According to r2SCAN+rVV10, Mo (110) deposited on SnO2 (110) (remark: this method failed a lab check: a work of adhesion's change between two substrates) has a W_sep of 2.64 J m⁻², a work of adhesion (limited to the metal's work of cohesion) of 2.64 J m⁻² and a contact angle θ of 102 deg. At the r2SCAN+rVV10 level, C2/m TaAs2 (10-1) covered by P-6m2 WC (11-20) shows a W_sep of 2.09 J m⁻², a closest atomic contact across the interface of 1.95 Å and a ΔΦ (WC relative to TaAs2) of -0.272 eV. According to r2SCAN+rVV10, P-3m1 SrZn2As2 (10-11) covered by Fm-3m SrS (100) has a W_sep of 0.796 J m⁻², a closest atomic contact across the interface of 2.53 Å and an interface dipole Δ of -1.01 eV. At the r2SCAN+rVV10 level, V(110) on Al2O3(11−20) (corundum structure) (remark: this method failed a lab check: a work of adhesion's change between two substrates) shows a W_sep of 2.59 J m⁻², a work of adhesion (limited to the metal's work of cohesion) of 2.59 J m⁻² and a contact angle θ of 96.5 deg. At the r2SCAN+rVV10 level, I4/mmm Ba2SnO4 (001) covered by Fm-3m CsF (100) shows a W_sep of 0.791 J m⁻², a closest atomic contact across the interface of 2.72 Å and an interface dipole Δ of -0.838 eV. According to r2SCAN+rVV10, Fm-3m BaTe(100) on I4/mcm KInTe2(110) has a W_sep of 0.221 J m⁻², a closest atomic contact across the interface of 3.49 Å and an interface dipole Δ of 0.400 eV. According to r2SCAN+rVV10, P63/mmc Os(0001) on C2/m TaSb2(001), fit 4 has a W_sep of 4.11 J m⁻², a closest atomic contact across the interface of 2.51 Å and a ΔΦ (Os relative to TaSb2) of 1.75 eV. At the r2SCAN+rVV10 level, Fm-3m K2Te (111) covered by P63/mmc Zr3Al3C5 (0001) (remark: this method failed a lab check: work of separation) shows a W_sep of 0.340 J m⁻². At the r2SCAN+rVV10 level, P31c Si3N4 (10-10) covered by Pnma NaMgF3 (001) shows a W_sep of 2.45 J m⁻², a closest atomic contact across the interface of 1.67 Å and an interface dipole Δ of -3.75 eV. At the r2SCAN+rVV10 level, R3m InSe (0001) covered by P-3m1 CaI2 (0001) shows a W_sep of 0.155 J m⁻², a closest atomic contact across the interface of 3.81 Å and an interface dipole Δ of -0.162 eV. At the r2SCAN+rVV10 level, I4/mmm SnF4 (001) covered by R32 Ni3Se2 (10-11) (remark: this method failed a lab check: work of separation) shows a W_sep of 0.647 J m⁻². At the r2SCAN+rVV10 level, Fm-3m Pt(111) on R32 Ga7Te10(01-12) (remark: this method failed a lab check: work of separation) shows a W_sep of 2.03 J m⁻². According to r2SCAN+rVV10, TiAl(101) on MgAl2O4(001) (spinel structure) (remark: this method failed a lab check: a work of adhesion's change between two substrates) has a W_sep of 0.790 J m⁻², a work of adhesion (limited to the metal's work of cohesion) of 0.786 J m⁻² and a contact angle θ of 128 deg. At the r2SCAN+rVV10 level, I4/m Ga2Te5 (121) covered by Fm-3m MgO (100) shows a W_sep of 0.485 J m⁻², a closest atomic contact across the interface of 1.95 Å and an interface dipole Δ of -1.51 eV. According to r2SCAN+rVV10, C2/m Ni3Sn4 (001) covered by Fm-3m TaC (100), lattice match 3 has a W_sep of 1.80 J m⁻², a closest atomic contact across the interface of 1.94 Å and a ΔΦ (TaC relative to Ni3Sn4) of -0.818 eV. At the r2SCAN+rVV10 level, Cmc21 Rb2Se3 (010) covered by Fm-3m LiF (100) shows a W_sep of 0.296 J m⁻², a closest atomic contact across the interface of 2.88 Å and an interface dipole Δ of 0.640 eV.